Computed values

compound	case	theory	remark	XPS binding-energy shift of Hf 4f from the same atom's defect-free value [eV]
TiN(001)/m-HfO2(010)/TiN(001) stack	Hf atom (bonded to 4 O at 2.02 to 2.30 Å, 1 C at 2.06 Å and 1 N at 2.19 Å; bonded to the added C; 2.3 Å into the monoclinic HfO2(010) from the electrode's outer plane) at C on O's site (2.2 Å into the monoclinic HfO2(010) from the electrode's outer plane) in a stack	LAK ΔSCF on r²SCAN geometries	atoms' shifts narrowly missed their lab check; one small model of the interface; the stack has a lower, rebuilt form; includes a wider rearrangement of the stack; without the defect, a final state screened by an electron from the metal, up to 1 eV under the poorly screened one; the frozen core made Hf's shifts 21% too large in test molecules	-1.01